a-InGaZnO (In:Ga:Zn = 3:2:1), O atom (bonded to 1 In, 1 Ga and 1 Zn; 3.24 Å from the defect) at an O vacancy holding one H (charge +1; as H on metal; the missing O was bonded to 1 In, 2 Ga and 1 Zn; nearest metals Ga at 1.8 Å, In at 2.0 Å, Ga at 2.6 Å, Zn at 3.1 Å and Ga at 3.2 Å) by r2SCAN (remark: such values missed their lab check; a learned potential made the glass; the sign means little, as η is near 1) -> ¹⁷O quadrupolar coupling constant C_Q 4.50 MHz, asymmetry parameter η of the electric field gradient tensor 0.94